Computed values

ErNiGa₄ in No. 63 by r²SCAN -> resistivity times mean free path along worst axis 25.6 ×10⁻¹⁶ Ω m²
Tl2Pb2OsO6 in C2/m by r²SCAN -> resistivity times mean free path along worst axis 122 ×10⁻¹⁶ Ω m², spin polarisation of current 100 %
Ti₆GaSn₂ in No. 189 by r²SCAN -> resistivity times mean free path along worst axis 46.9 ×10⁻¹⁶ Ω m²
HfZr₂Bi in No. 82 by r²SCAN -> resistivity times mean free path along worst axis 64.1 ×10⁻¹⁶ Ω m²
Hf4InAlC2 in P-3m1 by r²SCAN -> resistivity times mean free path along worst axis 63.6 ×10⁻¹⁶ Ω m²
SrFe₂AsP in No. 107 by r²SCAN -> resistivity times mean free path along worst axis 116 ×10⁻¹⁶ Ω m²
YThOsGa in No. 38 by r²SCAN -> resistivity times mean free path along worst axis 27.0 ×10⁻¹⁶ Ω m²
Mg₅Sn₂Ge₂ in No. 64 by r²SCAN -> resistivity times mean free path along worst axis 337 ×10⁻¹⁶ Ω m²
Gd₅Sb₃ in No. 193 by r2SCAN+rVV10 -> resistivity times mean free path along worst axis 61.3 ×10⁻¹⁶ Ω m², spin polarisation of current 61 %
Sc₂TaWC₄ in No. 10 by r²SCAN -> resistivity times mean free path along worst axis 15.3 ×10⁻¹⁶ Ω m²
V₅Mn in No. 74 by r²SCAN -> resistivity times mean free path along worst axis 31.7 ×10⁻¹⁶ Ω m²
WRu₅Ga₄ in No. 123 by r²SCAN -> resistivity times mean free path along worst axis 27.4 ×10⁻¹⁶ Ω m²
Ti₅GaAs₂ in No. 140 by r²SCAN -> resistivity times mean free path along worst axis 56.3 ×10⁻¹⁶ Ω m²
Ti3RhIr2Ga3 in P-62m by r²SCAN -> resistivity times mean free path along worst axis 118 ×10⁻¹⁶ Ω m²
Pt₂Zn in No. 10 by r²SCAN -> resistivity times mean free path along worst axis 12.3 ×10⁻¹⁶ Ω m²
MgPd9Ga2 in P4/mmm by r²SCAN -> resistivity times mean free path along worst axis 11.8 ×10⁻¹⁶ Ω m²
Pd₈Ga₂Sb in No. 12 by r²SCAN -> resistivity times mean free path along worst axis 15.6 ×10⁻¹⁶ Ω m²
orthorhombic perovskite LaMnO₃ by r2SCAN+U -> resistivity times mean free path along worst axis 42.9 ×10⁻¹⁶ Ω m², spin polarisation of current 100 %
PdPt₁₄Al in No. 38 by r²SCAN -> resistivity times mean free path along worst axis 17.5 ×10⁻¹⁶ Ω m²
Ca₂IrPt₃Sn₄ in No. 115 by r²SCAN -> resistivity times mean free path along worst axis 38.6 ×10⁻¹⁶ Ω m²
Ba₂Pt₃AuSi₄ in No. 115 by r²SCAN -> resistivity times mean free path along worst axis 47.6 ×10⁻¹⁶ Ω m²
FeRhPt14 in Amm2 by r²SCAN -> resistivity times mean free path along worst axis 11.4 ×10⁻¹⁶ Ω m², spin polarisation of current 6 %
Y₂Co₃ in No. 64 by r²SCAN -> resistivity times mean free path along worst axis 59.4 ×10⁻¹⁶ Ω m²
ScPd₅S in No. 123 by r²SCAN -> resistivity times mean free path along worst axis 21.5 ×10⁻¹⁶ Ω m²
Y₂Pd₅Au in No. 55 by r²SCAN -> resistivity times mean free path along worst axis 30.5 ×10⁻¹⁶ Ω m²
Sc₄Zr₂S₉ in No. 165 by r²SCAN -> resistivity times mean free path along worst axis 101 ×10⁻¹⁶ Ω m²
Zr₂Rh₅InB₂ in No. 127 by r²SCAN -> resistivity times mean free path along worst axis 54.3 ×10⁻¹⁶ Ω m²
NiPt₅Al₂ in No. 55 by r²SCAN -> resistivity times mean free path along worst axis 19.7 ×10⁻¹⁶ Ω m², spin polarisation of current -2 %
CaPtP in No. 187 by r²SCAN -> resistivity times mean free path along worst axis 39.6 ×10⁻¹⁶ Ω m²
CaPdZn11 in C2/m by r²SCAN -> resistivity times mean free path along worst axis 14.1 ×10⁻¹⁶ Ω m²
Ni₁₅Zn₄Ge in No. 123 by r²SCAN -> resistivity times mean free path along worst axis 16.9 ×10⁻¹⁶ Ω m², spin polarisation of current 22 %
Ba₂AgTe₄ in No. 115 by r2SCAN+rVV10 -> resistivity times mean free path along worst axis 318 ×10⁻¹⁶ Ω m²